DFT results

Q: What does DFT (r2SCAN) give for Ca5MnN5 (#57)?
A: The me* is 2.10 m_e.

Q: What does DFT (r2SCAN) give for Zr2Bi (#63)?
A: The ΔEf is -0.4 eV/atom.

Task: estimate the r²SCAN+rVV10 result for C4H18Cl6Hg3N2O2S2 (#2).
Answer: stiffness matrix element C44 7.5 GPa, stiffness matrix element C55 14.3 GPa, stiffness matrix element C66 10.9 GPa, stiffness matrix element C14 0.2 GPa, stiffness matrix element C15 3.4 GPa and stiffness matrix element C16 -1.3 GPa

Task: estimate the DFT (r2SCAN) result for ordered K1.5Na1.5NO4 (#60).
Answer: ΔEf -1.2 eV/atom